Simulation summary

According to r²SCAN, Li11Ga2Al7 in R-3m has a net magnetic moment of 0.0 μB per atom.
At the r2SCAN+U level, Bi2FeNb3O12 in Pc shows a net magnetic moment of 0.0 μB per atom.
According to GGA-PBEsol, tetragonal Zn3Cu2Li19Si8 in P-4 has a net magnetic moment of 0.0 μB per atom.
According to r²SCAN, rhombohedral Ni2Pr2Ca in R-3m (remark: 4f moments left out; the magnetic order is undecided) has a net magnetic moment of 0.0 μB per atom.
At the rev-vdW-DF2 level, Y3C12P2 in P-3m1 shows a net magnetic moment of 0.0 μB per atom.
According to r²SCAN, TmHO in Pnma (remark: 4f moments left out) has a net magnetic moment of 0.0 μB per atom.
According to r2SCAN+rVV10, tetragonal Al2SiSe in I-42d has a net magnetic moment of 0.0 μB per atom.
At the r²SCAN level, HfNb5Mo4 in R-3m shows a net magnetic moment of 0.0 μB per atom.
At the HSE level, hexagonal MgSi4C4 in P63/mmc shows a net magnetic moment of 0.0 μB per atom.
According to r2SCAN+rVV10, rhombohedral LaBa3Sb3 in R3c has a net magnetic moment of 0.0 μB per atom.
At the r²SCAN level, rhombohedral Ca2P in R-3m (remark: the magnetic order is undecided) shows a net magnetic moment of 0.2 μB per atom.
According to r2SCAN+U, triclinic Cu8PbSr3O8 in P-1 has a net magnetic moment of 0.0 μB per atom.
At the r²SCAN level, hexagonal Be4TeO7 in P63mc shows a net magnetic moment of 0.0 μB per atom.
According to r²SCAN, CoNi2Ga7 in I4/mmm has a net magnetic moment of 0.0 μB per atom.
At the r2SCAN+D4 level, monoclinic YCAt in C2/m shows a net magnetic moment of 0.0 μB per atom.
At the r2SCAN+rVV10 level, Cs2Au2Cd in Immm shows a net magnetic moment of 0.0 μB per atom.